Simulation summary

## ZnCdGeSiO6 in R3
SevenNet-0 (machine-learned potential) results
formation energy per atom: -1.79 eV atom⁻¹

## hexagonal MoSeTe in P6₃mc, no. 186
DFT-LDA results
remark: doubtful: it includes the strain energy of another functional's geometry
formation energy per atom: -0.50 eV atom⁻¹

## rhombohedral KNdTe₂ in R3̄m, no. 166
GGA-PBEsol results
formation energy per atom: -1.33 eV atom⁻¹

## Ge2BiSb3Te8 in Pm
SevenNet-l3i5 (machine-learned potential) results
remark: doubtful: it includes the strain energy of another functional's geometry
formation energy per atom: -0.14 eV atom⁻¹

## rhombohedral CoNiSi₄ in R3̄m, no. 166
GGA-PBE results
formation energy per atom: -0.44 eV atom⁻¹

## CsHgSbSe3 in Cmc21
PET-OMat-S (machine-learned potential) results
formation energy per atom: -0.53 eV atom⁻¹

## SrCd in Pm-3m
r²SCAN results
formation energy per atom: -0.35 eV atom⁻¹

## hexagonal Ag₃As₂Ca₃P in P6̄2c, no. 190
GGA-PBE results
remark: doubtful: it includes the strain energy of another functional's geometry
formation energy per atom: -0.77 eV atom⁻¹